Computed values

Crystal & Space group & Theory & L* value & Redness (a*) & b* value & CIELAB chroma C* \\
\hline
AlZnMg & Pnma, no. 62 & r2SCAN meta-GGA & 89 & -3 & -4 & 5 \\
Zn$_{11}$PtSr & C2/m, no. 12 & r2SCAN meta-GGA & 86 & 1 & 2 & 2 \\
PdYAs & P6$_3$/mmc, no. 194 & r2SCAN meta-GGA & 75 & -2 & 7 & 7 \\
SnCa$_2$N$_2$ & Cmce, no. 64 & r2SCAN meta-GGA & 55 & 0.00 & -8 & 8 \\
PdSr & P6$_3$/mmc, no. 194 & r2SCAN meta-GGA & 69 & -4 & 1 & 4 \\
GaRh$_4$Sc$_2$Ge & P4/mmm, no. 123 & r2SCAN meta-GGA & 73 & 3 & 8 & 8 \\
YSc2Ag6 & C2/m & r2SCAN meta-GGA & 77 & -2 & 4 & 4 \\
Al$_7$Ni$_{16}$Sc$_6$ & Fm$\bar{3}$m, no. 225 & r2SCAN meta-GGA & 79 & 2 & 4 & 5 \\
Mg3TaRh4 & R-3m & r2SCAN meta-GGA & 77 & 3 & 1 & 3 \\
TiZrSbAs & P6$_3$mc, no. 186 & r2SCAN meta-GGA & 75 & -1 & 1 & 2 \\
In$_2$Sr$_2$BaSb$_4$ & C2/m, no. 12 & r2SCAN+rVV10 & 71 & -2 & -2 & 3 \\
GaPtZrSc & Amm2, no. 38 & r2SCAN meta-GGA & 78 & -2 & 6 & 7 \\
GaSc$_6$Se$_3$S$_2$ & C2/m, no. 12 & r2SCAN meta-GGA & 69 & 0.00 & 13 & 13 \\
InAuNi$_2$ & Fm$\bar{3}$m, no. 225 & r2SCAN meta-GGA & 73 & 5 & 3 & 6 \\
PtIr$_3$Rh$_{12}$ & P4/mmm, no. 123 & r2SCAN meta-GGA & 92 & -1 & 3 & 3 \\
Zn$_2$AuPt$_5$ & Pbam, no. 55 & r2SCAN meta-GGA & 86 & -6 & 6 & 9 \\